Computed values

[DFT (PBEsol)] SrRh2O6 (P-31m), (11-20) surface, 5.2 Å film: theoretical VBM–CBM gap = 0.37 eV
[hybrid DFT (HSE06)] TiV₃(001) slab (Cmcm, no. 63), 4.2 Å thin film: theoretical VBM–CBM gap = 0.00 eV
[r2SCAN+rVV10] Ti₂CoGa(110) slab (P4/mmm, no. 123), 3.9 Å thin film: theoretical VBM–CBM gap = 0.00 eV
[hybrid DFT (HSE06)] BaSr4Ca8 (C2/m), (001) surface, 16.4 Å film: theoretical VBM–CBM gap = 0.00 eV
[HSE03] Cd₂ZnS₃(010) slab (Pmn2₁, no. 31), 12.1 Å thin film: theoretical VBM–CBM gap = 2.48 eV
[hybrid DFT (HSE06)] Au6Ag5In, (001) film, about 12 Å thick ({110} on the underlying tetragonal axes), with Cu for the outermost Au: theoretical VBM–CBM gap = 0.00 eV
[hybrid DFT (HSE06)] SrCa₂V₂O₈ (C2/m, no. 12): theoretical VBM–CBM gap = 5.16 eV
[MS1] Hf2TiSe6 (P-31m), sheet, 2 layers: theoretical VBM–CBM gap = 0.39 eV